DFT results

Rb2CdF2Cl2 in I4/mmm, P = 3 GPa | HSE06 hybrid DFT | calculated lowest direct bandgap 5.752 eV
NbIr3 in Pm-3m | optB88-vdW | electronic DOS in a window of about ±0.2 eV centered on the Fermi energy 0.415 states/eV per atom | average band velocity magnitude at E_F 6.122 10⁵ m/s
V5Ru in Cmmm, (100) plane strained biaxially by -0.75% | HISS+SOC | volume 13 Å³ per atom
GaAl6P4As3 in R3m, (11-20) plane strained biaxially by -2% | GFN1-xTB (tight binding) | total energy per atom referenced to zero strain 7.337 meV per atom | average in-plane stress (σ_xx + σ_yy)/2 (tensile > 0) -2.740 GPa
TiPtSSe3 in Pm, (100) plane strained biaxially by +1.5% | HSE06+D3(BJ) | volume 20 Å³ per atom
PtIr2Cu in P4/mmm | r2SCAN+rVV10 | volume 14 Å³ per atom
CdI2-type VI2 in P-3m1, ε_[1-100] = +3%, uniaxial | r2SCAN+rVV10 | net magnetic moment μ 1.0 μB per atom
RbScIn2I6 in R3 | r2SCAN meta-GGA | volume 46 Å³ per atom